First-principles data

r2SCAN predicts that Na$_4$Cd$_3$V$_3$O$_{12}$Cl (P-43n) has a magnetic moment of 0.00 μB/atom. r2SCAN gives Bi$_{10}$SiF$_6$ (P-1) a magnetic moment of 0.00 μB/atom. r2SCAN predicts that Sc2PSe (P4/mmm) has a magnetic moment of 0.00 μB/atom. r2SCAN predicts that K$_6$Cd$_3$V$_4$S$_{16}$ (I-43d) has a magnetic moment of 0.00 μB/atom.